crystal, case, method, remark, adsorption energy (negative if bound) [eV]
"SiH(NMe2)3 adsorbed on hydroxylated β-Ga2O3(010), with 5.8 terminal OH and 5.8 bridging OH per nm²", "coverage 0.73 per nm², intact", RPBE-D3//r2SCAN+rVV10, not checked against measurements, -0.90
CHF3 on the Si0.5Ge0.5(100) surface bearing OH on Si and H on Ge of every dimer in the alternate-side configuration, "intact molecule, surface coverage 0.82 nm^-2", rev-vdW-DF2//r2SCAN+rVV10, not checked against measurements; one random arrangement of the alloy, -0.28
HCHO adsorbed on Ir(111) with a precoverage of 2.9 PF3 nm⁻², in-plane cell area 1.03 nm², rev-vdW-DF2, this method missed its lab check on clean surfaces, -1.07
"Hf(NMe2)4 adsorbed on Ge(100)-(2×1), with one SH and one H on each dimer, and every SH on the same side of the row", "intact molecule, surface coverage 0.78 nm^-2", rev-vdW-DF2//r2SCAN+rVV10, "not checked against measurements; at best metastable, as a reacted form is lower in r2SCAN+rVV10", -0.66